We ran PBE0-D3(BJ)//ωB97X-D3(BJ) on the gas-phase dissociation Ag(CNMe) → Ag + CNMe (CNMe: methyl isocyanide) (remark: not checked against measurements) and found that its dissociation energy at 0 K is 0.31 eV.